DFT results

[DFT-r2SCAN] interstitial C near the interface of SiO2 with the ±c faces of 4H-SiC, 0.5 Å into the 4H-SiC from interface 1, the Si face, (0001), of 4H-SiC against SiO2, bonded to 2 C + 1 Si at charge +2, bonded to 1 C + 3 Si at charge -2 (remark: one site in one model; a lower state of another sort isn't counted; the same calculation in HSE06 missed its lab check): Et − Ev (0/-1), 4H-SiC = 2.02 eV